NbZn2Ga (P4/mmm), -1.5% uniaxial strain along [100] by DFT (LDA) => near-Fermi-level density of states (DOS, window half-width ≈ 0.2 eV) 0.218 states/eV per atom, average Fermi velocity 7.323 10⁵ m/s